Simulation summary

When SnN2S2 (space group C2/m) is calculated with r2SCAN+rVV10, the single-crystal elastic constant C11 is 88.2 GPa, the single-crystal elastic constant C12 is 23.0 GPa, the single-crystal elastic constant C13 is 4.1 GPa, the single-crystal elastic constant C22 is 87.4 GPa, the single-crystal elastic constant C23 is 4.5 GPa and the single-crystal elastic constant C33 is 13.3 GPa. We ran r2SCAN+rVV10 on C15H16N2 (space group P-1) and found that its single-crystal elastic constant C11 is 19.1 GPa, its single-crystal elastic constant C12 is 7.6 GPa, its single-crystal elastic constant C13 is 12.9 GPa, its single-crystal elastic constant C22 is 18.3 GPa, its single-crystal elastic constant C23 is 7.1 GPa and its single-crystal elastic constant C33 is 18.5 GPa. We ran r2SCAN+rVV10 on C6H9NO5S (space group P2_1) and found that its single-crystal elastic constant C11 is 33.0 GPa, its single-crystal elastic constant C12 is 11.8 GPa, its single-crystal elastic constant C13 is 11.2 GPa, its single-crystal elastic constant C22 is 24.6 GPa, its single-crystal elastic constant C23 is 26.1 GPa and its single-crystal elastic constant C33 is 69.0 GPa. When NaEuAsS4 (space group Ama2) is calculated with DFT (r2SCAN), the single-crystal elastic constant C44 is 17.7 GPa, the single-crystal elastic constant C55 is 17.6 GPa and the single-crystal elastic constant C66 is 15.3 GPa.